DFT results

Calculations on one impact of a neutral 50 eV Ar atom on Si(111), with one H on each top Si atom, after 7.8 exchanges per nm² of H for F (incident along the normal, aimed at a point 0.1 Å from the highest Si atom, on a line that passes 0.10 Å from F 1.6 Å above the top and 0.10 Å from Si at the top, slab at 0 K) with r2SCAN molecular dynamics (remark: one trajectory, not a mean) yield a nearest approach of the impinging particle to any fluorine atom of 1.27 Å, a nearest approach of the impinging particle to any silicon atom of 2.51 Å, an energy of the most energetic Si recoil in the target of 32.79 eV and an energy of the most energetic F recoil in the target of 11.39 eV.